| formula | symmetry | functional | result |
|---|---|---|---|
| Mg2Cr3VS8 | R-3m | DFT-r2SCAN | formation enthalpy -1.3 eV/atom |
| tetragonal Zn₁₁Sn₃Ge₄Sb₂Te₁₀ | I4̄m2 | r2SCAN+rVV10 | volume per atom 28 Å3/atom |